Computed values

alpha-Ga₂O₃, B_Ga, 1×10²⁰ cm⁻³ defects in the +4 charge state, B displaced from the lattice site on relaxation, without phonon–carrier scattering / r2SCAN + T-matrix and Boltzmann transport (remark: this method missed its lab check on dopants that give free carriers; the defect's scattering is probably a little low; rough, as an atom is too loosely held to be harmonic) / average phonon-defect scattering rate at 1.5 THz 300 ns⁻¹ / average phonon-defect scattering rate at 2 THz 230 ns⁻¹ / average phonon-defect scattering rate at 3 THz 200 ns⁻¹ / average phonon-defect scattering rate at 4 THz 170 ns⁻¹ / average phonon-defect scattering rate at 6 THz 190 ns⁻¹ / average phonon-defect scattering rate at 8 THz 200 ns⁻¹
pristine amorphous HfO₂ surface, etch step SF4(g) → 2 F (each on 1 Hf) + SF2 (on 1 O), with the surface's O-Hf formed, and Hf-O and Hf-O parted (SF4 breaking its S-F bond), surface area of 1.19 nm² per cell / rev-vdW-DF2//r2SCAN+rVV10 (remark: not checked against measurements; one patch of a glass that a learned potential made) / energy change from the separated reactants to the product -3.27 eV
a-Ga-Zn-O (cation ratio Ga:Zn = 2:1), Zn atom (bonded to 5 O; 2.97 Å from the defect) at an O vacancy holding one H (charge -1; as H on metal; the missing O was bonded to 2 Ga and 1 Zn; nearest metals Ga at 1.7 Å, Zn at 2.0 Å, Ga at 2.5 Å, Zn at 3.0 Å and Ga at 3.1 Å) / r2SCAN (remark: not checked against measurements; a learned potential made the glass; metals trap two of the electrons; without the cell's charged background, about 0.2 eV higher per unit of positive charge; with the core hole its sign may differ) / initial-state ΔBE(Zn 1s) vs. the Zn mean in the defect-free film -0.17 eV / initial-state contribution to the Zn 1s binding energy shift, referenced to the same atom with no defect present -0.05 eV
the reaction MoO2Br2* → MoOBr2* + O* on Si-terminated tetragonal MoSi2(112) precovered with 6.5 Br per nm², 1.24 nm² cell / rev-vdW-DF2 (remark: this method missed its lab check on clean surfaces' barriers; the layer has a lower arrangement that the search missed; the saddle has no imaginary mode on a rigid slab; the surface itself rearranges) / apparent activation energy relative to the gas-phase reactant -0.80 eV / change in transition-state energy from the clean surface, with both energies relative to the gas 1.96 eV
near-interface V_O, amorphous Al₂O₃ on 1L MoS₂, 3-coordinated site (all Al) in amorphous Al₂O₃, 3.8 Å away from interface 2 / TASK (remark: one site in one model; a nearby site is lower; a lower state of another sort isn't counted; not converged with the cell's size; a lower structure may be missing; the same calculation in HSE06 missed its lab check) / defect effective U parameter centered on charge state +1 0.47 eV
interstitial H near the interface of amorphous La2O3 on amorphous HfO2, 1.2 Å into the amorphous La2O3 from interface 1, bonded to 1 O at charge +1, bonded to 3 La at charge -1 / HISS (remark: one site in one model; includes a wider rearrangement of the stack; not converged with the cell's size; the same calculation in HSE06 missed its lab check) / (+1/-1) charge transition level above the VBM of amorphous La₂O₃ 3.55 eV
vtms adsorbed on Al/Cu-terminated η2-CuAl(001) (axes b < c < a), vtms: vinyltrimethylsilane, SiC5H12 / r2SCAN+rVV10//rev-vdW-DF2 (remark: the same calculation in rev-vdW-DF2 missed its lab check on binding energies) / Gibbs free energy change on adsorption (harmonic) at 200 °C and 10 Pa -0.30 eV / Gibbs free energy change on adsorption (harmonic) at 300 °C and 10 Pa -0.02 eV / Gibbs free energy change on adsorption (harmonic) at 400 °C and 10 Pa 0.26 eV
bimolecular gas-phase exchange SiHCl(CH₃)₂ + BH₃ → SiH₂ClCH₃ + BH₂CH₃ / ωB97X-D3(BJ) / entropy of activation at 298 K and 1 bar (singlet pathway, from separated reactants) -161.5 J/(mol K) / ZPE(TS) − ΣZPE(isolated reactants) for the singlet path 19.7 kJ/mol
substitutional beryllium on an nickel site in a-Ni₅₅W₄₅, avg. over sites / RPBE on r2SCAN geometries (remark: not checked against measurements; a learned potential made the glass) / formation energy of the substitutional atom, bulk Be and Ni references -0.24 eV
a free-standing (100) film of 8 cation layers cut from rock salt (Fm-3m) AlN, 2×2 cell, with 2 HF taken up on each face per 32 Å² cell / r2SCAN on r2SCAN+rVV10 geometries (remark: not checked against measurements) / relative energy of the parent bulk structure with respect to wurtzite (P63mc) 331.0 meV per cation
reaction Al(EtCp)(CH3)2* → Al(CH3)2* + (EtCp)* on Al-terminated Ni2Al3(10-11) / rev-vdW-DF2 (remark: this method missed its lab check) / apparent activation energy relative to the gas-phase reactant -1.86 eV
α-cristobalite SiO2(101) with 4.9 single silanols per nm², band of the antisymmetric N-C stretch of CH3 bonded to N (mixed with the rock of CH3 bonded to N; one mode per cell) at the reacting site before the step O-Hf(C5H5)(NMe2)(OH)* + H2O → O-Hf(C5H5)(OH)2* + HNMe2 (earlier: HfCp(NMe2)3 binds at O-H and loses NMe2 as HNMe2, then H2O replaces the grafted group's NMe2 with OH, releasing HNMe2), 1.6 nm² cell / PBEsol (remark: not checked against measurements) / infrared band strength per cell for out-of-plane polarisation 3.5 km/mol